With DFT-PBEsol, we obtain for the band of the O-H stretch of hydrogen-bonded OH bonded to Si (the 2nd highest in wavenumber of 3 such; one mode per cell) at the reacting site after the step O-H* + SiMe3(NEt2) → O-SiMe2(NEt2)* + CH4 on amorphous SiO2 surface model (OH coverage = 4.1 nm⁻²) (simulation cell of 1.5 nm²) (remark: not checked against measurements; one small patch, and a learned potential made the glass; the product may have lower forms; rough, from few k-points) an integrated IR absorption intensity per cell, summed over both in-plane polarisations of 2700 km/mol.